α-strontium uranate by r2SCAN+rVV10 -> density 7.94 g/cm³, cohesive energy 6.72 eV/atom
La2TbAl6 (space group P6/mmm) by r²SCAN -> density 4.74 g/cm³, states at Fermi level 0.376 per eV per atom
FeAsO4 (space group I-4) by r2SCAN+U -> density 3.03 g/cm³, energy above competing phases 44 meV/atom; vs experiment: FeAsO4 (monoclinic, P21/c): density 4.32 g/cm³ (single crystal, specific gravity)
La$_6$O$_{12}$Th (space group P2/m, monoclinic) by r²SCAN -> density 6.70 g/cm³, cohesive energy 6.83 eV/atom
montroydite (HgO) (space group Pnma) by r2SCAN+rVV10 -> density 11.23 g/cm³, energy above competing phases -417 meV/atom, cohesive energy 2.24 eV/atom; vs experiment: density 11.14 g/cm³ (298 K), cohesive energy 400 kJ/mol (heats of formation)
titanium nitride fluoride (TiNF) (space group R-3m, rhombohedral) by r2SCAN+D4 -> density 3.36 g/cm³
Br$_2$CdH$_6$P$_2$ (space group Cmcm, orthorhombic) by r2SCAN+D4 -> density 2.94 g/cm³
bismuth magnesium titanate (Bi$_2$MgTiO$_6$) (space group I4mm, tetragonal) by r2SCAN+rVV10 -> density 7.53 g/cm³, energy above competing phases 51 meV/atom, cohesive energy 5.15 eV/atom
BaPd (space group Fm-3m, cubic) by r2SCAN+rVV10 -> density 6.25 g/cm³, cohesive energy 3.76 eV/atom, states at Fermi level 0.026 per eV per atom
Hg(BF4)F (space group C2/c) by r²SCAN -> density 4.88 g/cm³, energy above competing phases 4 meV/atom, cohesive energy 4.02 eV/atom
B$_4$CsIr$_4$Li (space group P4/mmm, tetragonal) by GGA-PBE -> density 9.81 g/cm³, energy above competing phases 12 meV/atom, cohesive energy 5.94 eV/atom, states at Fermi level 0.16 per eV per atom
Si$_2$V$_5$ (space group I4/mcm, tetragonal), without spin polarization by r²SCAN -> density 5.42 g/cm³, cohesive energy 4.94 eV/atom, states at Fermi level 0.639 per eV per atom
Al$_3$La$_2$Ru$_2$ (space group I2$_1$3, cubic) by r²SCAN -> density 6.12 g/cm³, energy above competing phases 383 meV/atom, cohesive energy 4.68 eV/atom, states at Fermi level 0.77 per eV per atom
CuIXe (space group P4/nmm, tetragonal) by r2SCAN+D4 -> density 4.82 g/cm³, energy above competing phases 34 meV/atom
GeRhSi$_2$Th (space group I4mm, tetragonal) by r²SCAN -> density 8.46 g/cm³, energy above competing phases 53 meV/atom, cohesive energy 5.68 eV/atom, states at Fermi level 0.31 per eV per atom
F$_7$ScZr (space group P4$_2$nm, tetragonal) by GGA-PBEsol -> density 3.59 g/cm³
Ga$_2$PdPt$_6$ (space group P6$_3$/mcm, hexagonal) by GGA-PBEsol -> density 17.70 g/cm³, states at Fermi level 0.77 per eV per atom
HfCu2Si2 (space group P4/nmm) by r²SCAN -> density 8.51 g/cm³, energy above competing phases 102 meV/atom, cohesive energy 5.01 eV/atom, states at Fermi level 0.14 per eV per atom
Cs3Rh6Pb10 (space group R-3m) by GGA-PBE -> density 7.53 g/cm³, energy above competing phases 15 meV/atom, cohesive energy 3.59 eV/atom, states at Fermi level 0.76 per eV per atom
Al$_2$MgZr (space group P4/mmm, tetragonal) by r²SCAN -> density 3.84 g/cm³, energy above competing phases 53 meV/atom, cohesive energy 4.05 eV/atom, states at Fermi level 0.27 per eV per atom
AlRu$_2$Sr$_2$ (space group Cmce, orthorhombic) by r²SCAN -> density 5.72 g/cm³, cohesive energy 4.00 eV/atom, states at Fermi level 0.591 per eV per atom
Ni$_2$Sb$_2$TbZr (space group R3m, rhombohedral) by r²SCAN -> density 8.43 g/cm³, states at Fermi level 0.45 per eV per atom
BaSrTe$_2$ (space group R-3m, rhombohedral) by r2SCAN+rVV10 -> density 4.98 g/cm³, energy above competing phases 7 meV/atom, cohesive energy 4.36 eV/atom
zinc aluminate spinel (space group Fd-3m, cubic) by r²SCAN -> density 4.62 g/cm³, energy above competing phases -66 meV/atom, cohesive energy 5.75 eV/atom; vs experiment: density 4.6083 g/cm³ (gahnite, spinel, 299 K, X-ray diffraction)
Ni$_2$P$_2$Tb (space group I4/mmm, tetragonal) by r²SCAN -> density 8.05 g/cm³, energy above competing phases -13 meV/atom, states at Fermi level 0.31 per eV per atom
Si$_3$W$_2$ (space group I4/mmm, tetragonal) by r²SCAN -> density 11.00 g/cm³, cohesive energy 6.05 eV/atom, states at Fermi level 0.571 per eV per atom
NaScTiO4 (space group Pnma) by r2SCAN+rVV10 -> density 3.87 g/cm³, energy above competing phases 22 meV/atom, cohesive energy 6.37 eV/atom
B2 RhAl (space group Pm-3m) by GGA-PBEsol -> density 8.22 g/cm³, states at Fermi level 0.23 per eV per atom; vs experiment: density 8.1 g/cm³ (X-ray)
AlNaS$_2$ (space group R-3m, rhombohedral) by r²SCAN -> density 2.66 g/cm³, energy above competing phases 41 meV/atom, cohesive energy 4.02 eV/atom
PdInCl7 (space group C222) by r2SCAN+rVV10 -> density 3.05 g/cm³, energy above competing phases 32 meV/atom, cohesive energy 2.74 eV/atom
CaCuSi (space group P63/mmc) by r²SCAN -> density 3.63 g/cm³, cohesive energy 3.97 eV/atom, states at Fermi level 0.811 per eV per atom
ErHS (space group P4/nmm, tetragonal) by r²SCAN -> density 7.48 g/cm³